Computed values

[SnF(OH)3(H2O)2] (solvent: water) (singlet octahedral complex) was studied in B3LYP-D4/C-PCM with no outer waters, where its O–H distance for the bond involving the most positive hydrogen atom equals 0.973 Å, its zero-point energy equals 233.1 kJ/mol and its CN(Sn) equals 6.